Calculated properties

rev-vdW-DF2 gives the reaction CH3C(C)C(C)CH3* + O* → CH3C(C)C(C)CH2* + OH* on Ru(0001) (remark: not checked against measurements) a ΔEr (each adsorbed species calculated separately) of 0.64 eV.
optB88-vdW//rev-vdW-DF2 gives CH₃NC(CH₃)O* → CH₃C(O)NCH₂* + H* on Ir(111) (remark: not checked against measurements) a ΔEr (each adsorbed species calculated separately) of 0.02 eV.
r2SCAN+rVV10//rev-vdW-DF2 gives the reaction of adsorbed MoBr₂ with adsorbed H to produce adsorbed MoBr and HBr on the Mo/N-terminated (001) surface of β-Mo₂N (remark: this method puts whole depositions too far uphill) a ΔEr (each adsorbed species calculated separately) of 2.50 eV.
rev-vdW-DF2 gives the elementary step CH₃C(O)CHCHCHCHCH* + O* → CH₂C(O)CHCHCHCHCH* + OH* on Mo(110) (remark: not checked against measurements) a ΔEr (each adsorbed species calculated separately) of 0.53 eV.